BaSrCuAs2 (Cmc21) by HSE06 (remark: doubtful: this method may have relaxed the cell to another structure than the given one) → minimum optical phonon frequency ω$_{min}$ at the Γ point (imaginary modes negative) 40.61 1/cm
Sr2AgAs (Fm-3m) by PET-MAD-S 1.6 (machine-learned potential) → minimum optical phonon frequency ω$_{min}$ at the Γ point (imaginary modes negative) 78.23 1/cm
BaRuAs (P4/nmm, tetragonal), +2% (001) biaxial strain, out-of-plane dimension fixed by PBEsol → minimum optical phonon frequency ω$_{min}$ at the Γ point (imaginary modes negative) 63.59 1/cm
BaCdAsH (P4/nmm, tetragonal), at the lattice parameters of BaMgAsH by PBEsol → minimum optical phonon frequency ω$_{min}$ at the Γ point (imaginary modes negative) 63.64 1/cm
In2Al4P3Sb3 (P3m1), on the lattice of In2Ga4P3Sb3 by PBEsol → minimum optical phonon frequency ω$_{min}$ at the Γ point (imaginary modes negative) 31.85 1/cm
Si3P4 (P63/m) by PBEsol → minimum optical phonon frequency ω$_{min}$ at the Γ point (imaginary modes negative) -163.5 1/cm
LiTiPdAl (F$\bar{4}$3m, cubic) by PBEsol → minimum optical phonon frequency ω$_{min}$ at the Γ point (imaginary modes negative) 213.6 1/cm, average high-frequency dielectric constant 23.75, isotropically averaged refractive index n(λ → ∞) 4.873, birefringence Δn (n$_e$ − n$_o$) 0.000
BAl$_3$P$_3$Sb (Pmm2, orthorhombic) by SG4 → minimum optical phonon frequency ω$_{min}$ at the Γ point (imaginary modes negative) 43.86 1/cm
Mg$_4$Sc$_4$ZnCu (Cmmm, orthorhombic) by PBEsol → minimum optical phonon frequency ω$_{min}$ at the Γ point (imaginary modes negative) 43.24 1/cm
IrPSe (P2$_1$3, cubic) by HSE06 → minimum optical phonon frequency ω$_{min}$ at the Γ point (imaginary modes negative) 132.7 1/cm
WSiGe (P3$_2$12, trigonal), at the lattice parameters of TaSiGe by HSE06 → minimum optical phonon frequency ω$_{min}$ at the Γ point (imaginary modes negative) 109.1 1/cm
Zr3Ru2NbN6 (P3m1) by MACE-MPA-0 (machine-learned potential) → minimum optical phonon frequency ω$_{min}$ at the Γ point (imaginary modes negative) -25.87 1/cm
LaIr$_2$Ga$_2$ (I4/mmm, tetragonal) by r2SCAN → minimum optical phonon frequency ω$_{min}$ at the Γ point (imaginary modes negative) 92.68 1/cm
KCdSbCl$_6$ (P312, trigonal) by HSE06 → minimum optical phonon frequency ω$_{min}$ at the Γ point (imaginary modes negative) 27.29 1/cm
BeMg$_3$Se$_4$ (I$\bar{4}$2m, tetragonal) by PBEsol → minimum optical phonon frequency ω$_{min}$ at the Γ point (imaginary modes negative) 80.89 1/cm, average high-frequency dielectric constant 5.160, isotropically averaged refractive index n(λ → ∞) 2.272, birefringence Δn (n$_e$ − n$_o$) -0.007
Mg$_2$ZnN$_2$ (C2/m, monoclinic) by HSE06 → minimum optical phonon frequency ω$_{min}$ at the Γ point (imaginary modes negative) 107.2 1/cm